DFT results

crystal, case, functional, remark, magnitude of the difference between its faces' vacuum levels [eV]
isolated slab with 8 metal-atom layers built from bulk P42/nmc Hf₀.₅Zr₀.₅O₂ in the (112) orientation, "2 H₂O adsorbed on each side of the slab per 37 Å² cell, Hf and Zr on alternating planes, indexed to a 3.6 × 3.6 × 5.2 Å bulk cell", r2SCAN+rVV10, not checked against measurements; it may have no barrier to the lower form; sensitive to the arrangement of H; only metastable, 0.46
"m-HfO₂ (1̄01) slab in vacuum (P21/c, 8 cation layers)", "35 Å² surface cell, 3 H₂O added to each of the top and bottom faces", PBEsol on r2SCAN+rVV10 geometries, not checked against measurements; sensitive to the arrangement of H, 0.01